YScRh2Te2 (P-4m2) by SCAN (remark: doubtful: it includes the strain energy of another functional's geometry) → ΔH_mix relative to ScRhTe (F-43m) and YRhTe (F-43m) 10.99 meV per atom